Computed values

| crystal | space group | method | E_above_hull [meV atom⁻¹] | D_calc [g/cm³] |
|---|---|---|---|---|
| magnesium manganese chromium oxide (Mg14MnCrO16) | Pmmm | r2SCAN+U | 47 | 3.83 |